formula; space group; functional; calculated band gap [eV]
trigonal C3CaPd5; P-3, no. 147; r²SCAN; 0.00
K2Fe2TiO6; C2221; HSE; 4.49
YFe2Al2C; P4/mmm; GGA-PBEsol; 0.00
triclinic AgBiO4Ru; P1, no. 1; r²SCAN+rVV10; 0.00
cubic CaGe4In3; Im-3m, no. 229; r²SCAN; 0.00
trigonal Ag2F6Li; P3, no. 143; r²SCAN; 0.64
triclinic Ag4CdFe2O8Sn; P1, no. 1; HSE; 2.10
monoclinic FeTe4; C2/m, no. 12; r²SCAN+rVV10; 0.00